Q: What does r2SCAN give for Ca4Ti3O10 (Pbca)?
A: The optical dielectric constant is 5.08, the lowest zone-centre optical mode frequency is 44 cm-1, the maximum zone-center phonon frequency with LO-TO splitting is 807 cm-1 and the average frequency ω_avg of the polar lattice vibrations is 65 cm-1.

Q: What does r2SCAN give for SrAcCu2Sb2 (P-3m1)?
A: The cell volume per atom is 26.5 Å³/atom.

Task: estimate the r²SCAN+rVV10 result for Rb3Li2Zn2Te7 (C2/m).
Answer: net magnetic moment μ 0.00 Bohr magnetons per atom

Task: estimate the a learned potential, which relaxed it where DFT didn't result for La2Tl2Bi (P63/mmc).
Answer: MLIP-relaxed volume 32.40 Å³/atom, formation energy (MLIP relaxation, no DFT) -0.700 eV per atom and ΔE_hull from MLFF-only structural relaxation 114 meV atom⁻¹

Q: What does r2SCAN give for RbTaMoO6 (C2) (remark: without LO-TO splitting)?
A: The highest phonon wavenumber at q = 0 (without LO–TO splitting) is 961 cm-1.

Experiment gives AlN (P63mc) a formation enthalpy of -318 kJ/mol (hexagonal, 298.15 K).
Task: estimate the r²SCANh result for AlN.
Answer: heat of formation -1.66 eV per atom

Task: estimate the Boltzmann equation in r²SCAN+rVV10 result for RaB2S4 (I4) (temperature: 300).
Answer: BTE-calculated mean phonon thermal conductivity κph at 300 K using the r²SCAN functional 6.50 W m⁻¹ K⁻¹

Task: estimate the phonons alone in r²SCAN, at 300 K result for HoB2 (P6/mmm).
Answer: electron λ_mfp (300 K, r2SCAN) 9.6 nm

Q: What does r²SCAN+rVV10 give for Cd3O(OH)4 (P-3m1)?
A: The net magnetic moment μ is 0.00 Bohr magnetons per atom.

When V2O5 (Pmmn) is measured, the electronic permittivity is 4.
Q: What does r2SCAN give for β-V2O5 (P21/m)?
A: The optical dielectric constant is 6.11.

Task: estimate the r2SCAN result for monazite TbPO4.
Answer: crystal density 6.16 g/cm3 and ΔE vs. competing phases 30 meV atom⁻¹

Task: estimate the HSE06 result for Hg2TaOF5 (P1).
Answer: calculated VBM–CBM gap 4.27 eV